Simulation summary

At the r²SCAN+rVV10 level, a (10-11)-oriented hexagonal Al5Sr surface (space group P6/mmm) shows a surface energy of 1.02 J/m². At the r²SCAN level, a (311)-oriented cubic InIrLu2 surface (space group Fm-3m) (remark: perhaps lowered by a distortion) shows a surface energy of 1.09 J/m². At the r²SCAN level, a (011)-oriented orthorhombic Ga6Mn2Sc3 surface (space group Pnma) shows a surface energy of 1.36 J/m². According to r²SCAN+rVV10, the (01-18) surface of KPtSb2 (space group R3m) has a surface energy of 0.59 J/m². At the r²SCAN+rVV10 level, a (201)-oriented orthorhombic ZnSc6Te2 surface (space group Pnma) shows a surface energy of 1.13 J/m². At the r²SCAN level, a (10-13)-oriented hexagonal InLu4N3 surface (space group P6_3/mmc) (remark: perhaps lowered by a distortion) shows a surface energy of 1.67 J/m². According to r²SCAN, a (103)-oriented tetragonal Ni2ThSi2 surface (space group I4/mmm) (spin polarisation off) has a surface energy of 1.53 J/m². According to r²SCAN, the (0001) surface of omega-Zr (space group P6/mmm) has a surface energy of 1.94 J/m². When Zr (α (hcp), P63/mmc) is measured, the mean surface energy is 1.9 J/m². At the r²SCAN level, a (310)-oriented cubic NbTaCu6Se8 surface (space group F-43m) shows a surface energy of 0.59 J/m². According to r²SCAN+rVV10, a (110)-oriented orthorhombic Ag3AsSe4 surface (space group Pmn2_1) has a surface energy of 0.35 J/m². At the r²SCAN level, the (211) surface of Th2Hg (space group I4/mcm) shows a surface energy of 1.08 J/m². At the r²SCAN level, the (130) surface of Ti2Ge3 (space group Cmce) shows a surface energy of 1.32 J/m². At the r²SCAN+rVV10 level, the (11-20) surface of ErBiTe3 (space group R3m) shows a surface energy of 0.72 J/m². According to r²SCAN, a (211)-oriented tetragonal Nb3Si2 surface (space group P4/mbm) has a surface energy of 2.13 J/m². According to r²SCAN+rVV10, a (211)-oriented orthorhombic K2Te3 surface (space group Pnma) has a surface energy of 0.31 J/m². According to r²SCAN, a (010)-oriented orthorhombic Cr5Si surface (space group Cmmm) (spin polarisation off) has a surface energy of 3.43 J/m². At the r²SCAN+rVV10 level, a (110)-oriented tetragonal SnGa2MgAs4 surface (space group I-42m) shows a surface energy of 0.78 J/m². At the r²SCAN level, a (100)-oriented triclinic Ti7ZrPb24O40 surface (space group P1) shows a surface energy of 0.37 J/m². According to r²SCAN+rVV10, the (100) surface of CaMgSi (space group Pnma) has a surface energy of 1.02 J/m². According to r²SCAN, a (31-1)-oriented monoclinic Pd5S2 surface (space group C2/c) has a surface energy of 0.68 J/m². At the r²SCAN level, a (114)-oriented tetragonal Ni2Fe surface (space group I4_1/amd) shows a surface energy of 2.39 J/m². According to r²SCAN+rVV10, a (1-20)-oriented triclinic Zn3CdGe4N8 surface (space group P1) has a surface energy of 1.97 J/m². At the r²SCAN level, the (013) surface of MgPdAl (space group Imma) shows a surface energy of 1.45 J/m². At the r²SCAN+rVV10 level, the (310) surface of In3AlSb4 (space group P-43m) shows a surface energy of 0.68 J/m².